Calculated properties

[r2SCAN+rVV10] monoclinic HfO2(001) hydroxylated to 7.6 bridged OH groups/nm², surface O atom (bonded to 2 Hf, and to C of the adsorbate; accepting an H bond from O; 0.1 Å below the adsorbate-free surface's top heavy atom) beside intact adsorbed hexafluoroacetylacetone (enol), θ = 0.95 nm⁻² (remark: at best metastable, as a reacted form is lower): shortest bond length O-Hf = 2.13 Å, longest bond length O-Hf = 2.25 Å, bond length O-C (to the adsorbate) = 1.42 Å, hydrogen-bond length from H to its acceptor (accepted from O) = 2.28 Å